First-principles data

θ-Al2O3 in C2/m / HSE06 / calculated bandgap energy: 6.6 eV [experiment: band gap = 7.4 eV (θ)]
FeCo6Al5 in Cmmm / RPBE (remark: on (010)) / Cdl (RPBE): 17.3 μF/cm² / DFT-RPBE potential of zero charge (pzc): -0.11 V
Hf2ZrN4 in C2/m / HSE06 / calculated bandgap energy: 1.8 eV
AgGa(100) surface in Pnma / RPBE / surface energy σ: 0.3 J/m^2
LaZnC in C2/m, compare: mixture / LDA / LDA equilibrium volume: 18.78 Å³ per atom / formation energy in the local density approximation: -0.210 eV atom⁻¹ / maximum local magnetic moment (LDA): 0.00 Bohr magnetons
HfZr2O(001) surface in Pnna / r2SCAN / surface energy σ: 2.0 J/m^2
HgSnF6 in R-3 / r2SCAN+rVV10 / mass density: 6.19 g/cc / formation energy ΔEcp relative to the most competing phases: -23 meV/atom / cohesive energy (E_coh): 3.48 eV atom⁻¹
Ru2Rh in Cmcm, dilute Cu impurity / r2SCAN / Cu solution enthalpy: 0.53 eV / enthalpy of solution of Cu at saturation: 0.53 eV / V(cell with one Cu solute) − V(pristine cell): -1.4 Å³ / solution enthalpy difference (at saturation minus from the element): 0.00 eV
paraelectric lithium niobate in R-3c / r2SCAN+rVV10 / ΔEf: -2.8 eV atom⁻¹ [experiment: LiNbO3 (R3c): formation enthalpy = -1338 kJ/mol]
Pb2HfF8 in C2/m / r2SCAN / volume: 17 Å³ per atom
NiIr3Ge4 in Pm / r2SCAN / volume: 15 Å³ per atom
Th2Ge(321) surface in I4/mcm / r2SCAN / surface energy σ: 1.4 J/m^2